Simulation summary

wurtzite GaN (#186), (B_{Ga}–As_{N}) defect complex, charge +1, spin 1/2, about Cs symmetry, nucleus: Ga with 3 N at 1.92 to 1.93 Å and 1 As at 2.31 Å, 2.31 Å from the atom with the most spin, mean of 2 alike by HSE06 hybrid DFT -> ⁶⁹Ga quadrupole coupling constant 13.6 MHz, EFG asymmetry parameter η 0.35, Voronoi spin population of the atom 0.014 electrons, spin-up minus spin-down s occupation in the atom's PAW sphere -0.002 electrons, p-orbital spin population in the atom's PAW sphere 0.004 electrons, atomic d spin population ρd (PAW sphere) 0.005 electrons